DFT (r2SCAN) run on Zr4Zn3 (P6/mmm), (11-20) surface finished: electron work function = 4.19 eV
RPBE run on PtZnGe (F-43m), (111) surface (remark: on the Ge side of (111), next to Ge) finished: dissociation barrier of adsorbed O2 (RPBE) = 0.132 eV
G0W0@r²SCAN run on zinc-blende GaAs (F-43m), against: water finished: calculated G0W0 band gap = 1.44 eV; vs measured: band gap 1.43 eV (sphalerite, at Γ)
r²SCAN+rVV10 run on Y2OBr2 (C2/m) finished: crystallographic density D_x = 4.63 g/cc, energy relative to competing phases = 38 meV atom⁻¹, E_coh per atom = 5.41 eV/atom, electronic density of states at the Fermi level N(E_F) = 0.15 per eV per atom
the study of a defect in DD-RSH-CAM (with r²SCAN+rVV10's lattice and size correction) run on bismuthinite (Bi2S3) (Pnma), interstitial S finished: DD-RSH-CAM donor transition level below the conduction band minimum = 1.10 eV, E_A − E_VBM of the defect (DD-RSH-CAM) = 1.69 eV, distance of the deepest charge transition level from the closer band edge, calculated with DD-RSH-CAM = 0.92 eV
hybrid DFT (HSE06) run on VNaO2F2 (P21) finished: calculated energy gap = 3.85 eV
r²SCAN+rVV10 run on ordered In0.5GaAl0.5O3 (C2/m) finished: K_0 = 153 GPa
r²SCAN+rVV10 run on (1 0 0) Cs2GeTe4 surface (Pnma) finished: surface formation energy = 0.28 J/m2